DFT results

Crystal; Symmetry; Method; Result
Ca3MnTa3N8; R-3m; DFT-HSE06; computed E_gap 0.00 eV
double perovskite Sm2CoMnO6; -; r2SCAN+U; "magnitude of e²qQ/h at the Mn site 7.70 MHz; maximum manganese nuclear quadrupole resonance (NQR) frequency 2.20 MHz"
Sc3Ga5O12; Ia-3d; DFT-r2SCAN; "Pugh ratio (K/G) 2.11; longitudinal wave speed cL 7.51 km/s; shear-wave speed cs 4.05 km/s; average sound velocity 4.52 km/s; Debye temperature 611 K; amorphous limit of the lattice thermal conductivity 1.8 W/(m K)"
C5H3N2S2; P21; r2SCAN+rVV10; "average Bader charge of C 0.16 e; average Bader charge of H 0.09 e; average Bader charge of N -1.30 e; average Bader charge of S 0.78 e"